- anatase (titania), H–N defect pair (H_i–N_O), charge 0, atom: Ti with 5 O at 1.89 to 2.01 Å, 1 N at 2.00 Å and 1 H at 2.38 Å, 2.0 Å from the defect: HSE06 ΔSCF on r²SCAN geometries (remark: such values missed their lab check, which had only other elements) ΔEB(Ti 2p) relative to the perfect crystal -0.37 eV
- MIM structure with a monoclinic HfO2(010) dielectric, TiN(001) electrodes and 7.5 × 10¹⁴ cm⁻² of excess O, Ti atom (bonded to 1 F at 1.98 Å and 5 N at 1.99 to 2.13 Å; bonded to the added F; 0.4 Å into the electrode from the electrode's outer plane) at F on O's site (1.6 Å into the monoclinic HfO2(010) from the electrode's outer plane) in a stack: r²SCAN ΔSCF (remark: atoms' shifts narrowly missed their lab check; one small model of the interface) Ti 2p core-level shift (CLS) referenced to the same atom in the defect-free cell -0.26 eV